4H-carborundum, interstitial Si (Si(i)), 4H structure, net charge +4
functional: r2SCAN meta-GGA
remark: such values missed their lab check
ΔE_B(C 1s) relative to the perfect crystal (initial state, mean of 4 atoms 1.8 Å from the defect centre): 3.15 eV
ΔE_B(C 1s) relative to the perfect crystal (initial state, mean of 5 atoms 3.6 Å from the defect centre): 1.53 eV